Computed values

r²SCAN + T-matrix run on 4H-SiC, substitutional Zn on the Si site, 4H polytype, -2 charge state at the silicon h site (remark: not checked against measurements; the defect's scattering is probably a little low; a charged defect's resonance can depend on the cell's size) finished: lowest resonant phonon-scattering frequency (sharp or broad, from the scattering phase shifts) = 5.5 THz
PBEsol (partly with r²SCAN force constants) + T-matrix run on zinc-blende BN, substitutional Mg on the B site, defect charge of -1 (remark: not checked against measurements; the defect's scattering is probably a little low; a charged defect's resonance can depend on the cell's size) finished: lowest resonant phonon-scattering frequency (sharp or broad, from the scattering phase shifts) = 9.3 THz